First-principles data

| crystal | symmetry | case | theory | result |
|---|---|---|---|---|
| CdZn₃Se₂STe | Cm | - | Stillinger-Weber (force field) | shear modulus (Hill average) 31.99 GPa; Young's modulus (Hill average) 83.14 GPa; Poisson's ratio (Hill average) 0.299; longitudinal speed of sound in a polycrystal 4.605 km/s; transverse speed of sound in a polycrystal 2.464 km/s; elastic Debye temperature 281.5 K |
| MgAcGeBr | R3̄m | at 1.5 gigapascals | HSE06+D3(BJ) | lowest optical phonon at the zone centre (negative if imaginary) 41.15 cm⁻¹ |
| KPbSb | P4/nmm | - | DFT (r2SCAN) | density of states within about 0.2 eV of the Fermi level 0.342 states/eV per atom |
| ScGaAl₂N₄ | Pm | at 4 gigapascals | hybrid DFT (HSE06) | calculated smallest direct gap 4.489 eV |